First-principles data

orthorhombic Sb<sub>2</sub>SeSI<sub>2</sub> (Pmc2<sub>1</sub>) by PET-OMat-S+D3(BJ) (machine-learned potential) => bulk modulus 22 GPa
rhombohedral Sc<sub>4</sub>O<sub>3</sub>Se<sub>3</sub> (R32) by DFT-PBE => bulk modulus 103 GPa
tetragonal Sc<sub>2</sub>AsPO<sub>8</sub> (I-4m2) by DFT-PBE => bulk modulus 142 GPa
Al3As2Bi (I-4m2) by PET-OMat-S (machine-learned potential) => bulk modulus 54 GPa
orthorhombic In<sub>4</sub>GaP<sub>5</sub> (Imm2) by DFT-PBEsol => bulk modulus 69 GPa
Fe2SnSi (P-6m2) by PET-OMat-S (machine-learned potential) => bulk modulus 131 GPa
orthorhombic RuFe<sub>2</sub> (Fmmm) by SevenNet-0 (machine-learned potential) => bulk modulus 227 GPa
Sr4MoWCr2O12 (I4/mmm) by PET-OMat-S (machine-learned potential) (remark: not the ground state) => bulk modulus 150 GPa